First-principles data

| Compound | Space group | System | Functional | Result | observed |
|---|---|---|---|---|---|
| lithium indium fluoride (Li₄InF₇) | #2 | - | DFT (r2SCAN) | B_0 30 GPa | - |
| Cu₂HgSiSe₂S₂ | #5 | - | DFT (r2SCAN) | total magnetic moment per atom 0.00 μB/atom | - |
| intermetallic Tc₃Co | #194 | - | DFT (r2SCAN) | volume per atom 13.2 A^3/atom | - |
| MgBeSi2P4 | I-4 | compare: mixture | PBEsol against the same mixture relaxed again | PBEsol energy relative to the mixture of competing phases 53 meV atom⁻¹ | - |
| Sc2ZrCo | Pnma | - | DFT (r2SCAN) | heat of formation -0.13 eV/atom | - |
| BeCdSi2P4 | I-4 | - | derived from r2SCAN and from AFQMC on cohesion (with the RPA's size correction) | cohesive energy density (CED) by auxiliary-field QMC 0.2045 eV/Å³ | - |
| strontium palladium antimonide (SrPdSb) | #62 | - | DFT (PBEsol) | total magnetic moment per atom 0.00 μB/atom | - |
| tantalum iron germanide (Ta₂Fe₃Ge) | #194 | - | DFT (r2SCAN) | B_0 191 GPa | - |
| barium manganese oxide (Ba₃Mn₂O₈) | #166 | - | PBEsol+DMFT at 600 K, paramagnetic | largest instantaneous local magnetic moment along one axis from DMFT 2.31 μB; largest screened local moment along one axis from paramagnetic DMFT 1.83 μB | - |
| copper iron sulfide (Cu₉Fe₉S₁₆) | #111 | - | DFT (r2SCAN) | calculated band-gap energy 0.00 eV | - |
| half-Heusler VRuSb | - | - | DFT (r2SCAN) | maximum longitudinal piezoelectric stress coefficient 3.02 C m⁻²; maximum longitudinal piezoelectric strain coefficient 30.0 pC/N; maximum longitudinal piezoelectric voltage coefficient 53.0 mV m/N; max. piezoelectric shear coefficient d_shear 52.0 pC/N; d_h 0.0 pC/N; max. k_t² 8.0 % | - |
| h-YMnO₃ | #185 | - | DFT (r2SCAN) | volumetric mass density 5.16 g/cm3; formation energy with respect to competing phases -28 meV atom⁻¹; E_coh per atom 6.21 eV/atom | density 5.14 g/cm³ (hexagonal, single crystal) |
| yttrium gallium telluride (Y₃GaTe₂) | #12 | - | DFT (r2SCAN) | total magnetic moment per atom 0.00 μB/atom | - |
| La3YMn4Si4 | P4mm | - | DFT (r2SCAN) | volume per atom 21.5 A^3/atom | - |
| P₂Cl₄ | #14 | - | an optimally tuned hybrid (PBE-based) | calculated band gap indirectness (E_dir − E_g) from the optimally tuned hybrid 0.00 eV; SR exact-exchange weight from optimal tuning 42.3 %; second central moment of the Wannier function used in the tuning procedure 7.18 Å² | - |
| ordered In₀.₂₅Al₀.₇₅N | #8 | - | AFQMC on cohesion (with the RPA's size correction) | cohesive energy from auxiliary-field quantum Monte Carlo 5.27 eV/atom; proportion of the cohesion energy arising from correlation effects 39.3 % | - |